Simulation summary

When Cs2KMoBrCl5 (I4mm) is calculated with LDA (remark: doubtful: it includes the strain energy of another functional's geometry), the excess enthalpy over a mechanical mixture of Fm-3m Cs2KMoBr6 and Fm-3m Cs2KMoCl6 is 1.654 meV atom⁻¹.